Simulation summary

With r²SCAN, we obtain for the (311) facet of Fe3Ir [Fm-3m, no. 225] a WF of 4.13 eV.

When Rh2O3 (Pbcn) is measured, the density is 8.35 g/cm³ (high-pressure orthorhombic, X-ray density). With r²SCAN, we obtain for Rh2O3 [Pbcn] a density of 8.31 g/cm³, an energy above the convex hull of competing phases of -33 meV per atom and a cohesion energy of 4.77 eV per atom.

With HSEsol, we obtain for TiSi2O6 [C2/c, no. 15] a magnetic moment of 0.00 μ_B/atom.

Calculations on the (100) surface of Th4Si3S [I4/mmm] with r²SCAN (remark: on (100), N next to Th, H to Si and Th) yield an activation barrier Ea for NH3(ads) dissociation calculated with the r2SCAN functional of 1.04 eV, a DFT-r2SCAN reaction barrier for NH3 dissociation starting from the free molecule and clean surface of 0.01 eV, a r2SCAN final-state (FS) energy of NH3 split into neighbouring adsorbates of -0.78 eV and a NH3 dissociation TS energy (r2SCAN) of 0.005 eV.